When Dy3NiGaSe7 (P63, no. 173) is calculated with hybrid DFT (HSE06) (remark: 4f levels left out), the calculated lowest direct bandgap is 2.28 eV.